{"formula": "Hg2 S1 Se1", "sg": "P3m1", "xc": "PET-OMat-S (machine-learned potential)", "bulk modulus B [GPa]": 45}
{"formula": "HfTi4N5 (hafnium titanium nitride)", "sg": "I4/m", "xc": "PET-OMat-S (machine-learned potential)", "bulk modulus B [GPa]": 264}
{"formula": "L12 Ag3Au", "xc": "GGA-PBE", "bulk modulus B [GPa]": 103}
{"formula": "In2Ga3AlN6 (indium gallium aluminum nitride)", "sg": "P3m1", "xc": "GFN1-xTB (tight binding)", "bulk modulus B [GPa]": 90}
{"formula": "Li3PSe4", "sg": "I-42m", "xc": "LDA", "bulk modulus B [GPa]": 32}
{"formula": "TiHfCN", "sg": "P4/mmm", "xc": "GGA-PBE", "bulk modulus B [GPa]": 257}
{"formula": "Cu2InAlO4 (copper indium aluminum oxide)", "sg": "P-3m1", "xc": "MACE-MPA-0 (machine-learned potential)", "bulk modulus B [GPa]": 130}
{"formula": "ZrSnGeSiO8", "sg": "Pm", "xc": "GGA-PBEsol", "bulk modulus B [GPa]": 223}
{"formula": "Co3 Ge2 S1 Se1", "sg": "R3m", "xc": "PET-OMat-S (machine-learned potential)", "bulk modulus B [GPa]": 100}
{"formula": "S1 Se1 Te2 Zn4", "sg": "P3m1", "xc": "GGA-PBEsol", "bulk modulus B [GPa]": 59}
{"formula": "Mg6 S1 Se2 Te3", "sg": "Cm", "xc": "PET-OMAD-S (machine-learned potential)", "bulk modulus B [GPa]": 40}
{"formula": "In2GaAl2As5 (indium gallium aluminum arsenide)", "sg": "R3m", "xc": "PET-MAD-S 1.6 (machine-learned potential)", "bulk modulus B [GPa]": 62}
{"formula": "CaMgC4 (calcium magnesium carbide)", "sg": "Cm", "xc": "GGA-PBE", "bulk modulus B [GPa]": 57}
{"formula": "ZrTiSi2 (zirconium titanium silicide)", "sg": "Pmn2_1", "xc": "PET-MAD-S 1.6 (machine-learned potential)", "bulk modulus B [GPa]": 132}
{"formula": "Hg2Zn2Se2TeS", "sg": "R3m", "xc": "SevenNet-l3i5 (machine-learned potential)", "bulk modulus B [GPa]": 45}
{"formula": "Pd4AuAgSn4", "sg": "Pm", "xc": "PET-OMat-S (machine-learned potential)", "bulk modulus B [GPa]": 98}